Computed values

* single Co adatom on β-Si3N4(0001) with 6.0 Si-H and 6.0 NH per nm², adsorbate–surface reactions permitted: r2SCAN+rVV10 (remark: this method missed its lab check; it reacts with the surface, and a lower structure may well be missing) energy gain on adsorption of an isolated atom, E(slab) + E(free atom) − E(adatom/slab) 1.78 eV
* V_O with added N near the a-Al2O3/a-InGaZnO4 interface, 2.0 Å into the a-Al2O3 from interface 2: r2SCAN (remark: one site in one model; the glass itself may hold the carrier; the same calculation in HSE06 missed its lab check) defect level (+1/0) above E_V of a-InGaZnO4 0.92 eV
* 4H-SiC in P63mc, interstitial Ir, 4H polytype, charge 0, spin 1/2, about C1 symmetry, nucleus: Si with 3 C at 1.81 to 2.03 Å and 1 Ir at 2.14 Å, 2.87 Å from the atom with the most spin: HSE06 (remark: the isotropic part lacks core polarization) ²⁹Si isotropic hyperfine coupling constant -68.5 MHz, ²⁹Si anisotropic HFCC A_aniso (A∥ = A_iso + 2A_aniso) -4.05 MHz
* a single Pd adatom on bare monoclinic HfO2(-111): PBEsol (remark: the same calculation in r2SCAN+rVV10 missed its lab check on metal adatoms) ΔE_ads from the free atom (negative = exothermic) -2.310 eV
* In-Ga-O in the amorphous phase (In:Ga at. ratio 1:5), H atom (neighbours Ga at 1.61 Å (which has 3 O), In at 2.33 Å (4 O); nearest O at 2.37 and 2.56 Å) at an O vacancy with one H 2.8 Å away (charge 0; as H on metal; the missing O was bonded to 1 In and 2 Ga; the metals nearest to the vacant site are Ga at 2.1 Å, In at 2.2 Å, Ga at 2.6 Å, In at 2.8 Å and Ga at 3.2 Å): LAK on r2SCAN geometries (remark: a learned potential made the glass; this form is never the stable one in HSE06) s-projected atomic spin population (PAW sphere) 0.007 electrons
* individual Ge atom on the (0001) surface of Hf: transition-state theory on RPBE with PBEsol's prefactor (remark: the same calculation in r2SCAN+rVV10 missed its lab check on barriers; the slab's magnetism may be an artefact) adatom hop rate per path along the easy diffusion direction at 25 °C 4e+07 s⁻¹, adatom hop rate per path along the easy diffusion direction at 100 °C 3.6e+08 s⁻¹, adatom hop rate per path along the easy diffusion direction at 250 °C 4.6e+09 s⁻¹, adatom hop rate per path along the easy diffusion direction at 400 °C 1.9e+10 s⁻¹
* [Ir(C3H2O4)(H2O)4]⁺ cation in water, octahedral, singlet, ligand bound by 2 carboxyl O; ligand, in any protonation state: malonate: ωB97M-V/SMD//B3LYP-D4 with no outer waters energy of the highest occupied molecular orbital -9.645 eV, LUMO eigenvalue (state may have diffuse character) 0.384 eV, ΔG_solv (implicit solvent) -533.9 kJ/mol, dipole moment in the center-of-mass frame 22.36 D
* (100) surface of Si0.5Ge0.5 in the 2×1 reconstruction with one H at each end of every dimer, etch step (*Ge)(*Si)(*SiH)GeF + HF(g) + H2O(g) → (*Ge)(*Si)GeF2 + *SiH2 + H2O(g) (HF breaking the Ge-Si dimer bond, with H2O as the proton's relay), Ge bound before reaction to one F (1.77 Å), two Si (2.40 and 2.46 Å) and another Ge (2.44 Å), of which the 2.46 Å bond breaks, 1.22 nm² in-plane cell: r2SCAN+rVV10 (remark: not checked against measurements; one random arrangement of the alloy) E_coads (both molecules before reaction, negative when bound) -1.02 eV, ΣE(isolated products) − ΣE(isolated reactants) -0.80 eV, ΔE_rxn from isolated reactants to adsorbed products (before desorption) -1.11 eV, desorption energy E_des of the volatile product 0.32 eV